Calculated properties

GaN, Bi$_{\mathrm{Ga}}$, q = +2 | hybrid DFT (HSE06) (remark: from a small supercell, whose images affect the defect strongly) | on-site IFC of Bi (softest axis): 27.5 eV/Å² | on-site IFC of Bi (intermediate axis): 29.9 eV/Å² | on-site force constant of Bi along the stiffest direction: 29.9 eV/Å²
β-Si3N4 (space group P63/m), Bi on Si's site, charge -1, Bi relaxed off the site, like an interstitial beside a vacancy | DFT-PBEsol (remark: its small supercell probably lowers the symmetry) | on-site IFC of Bi (softest axis): 14.4 eV/Å² | on-site IFC of Bi (intermediate axis): 15.0 eV/Å² | on-site force constant of Bi along the stiffest direction: 28.1 eV/Å²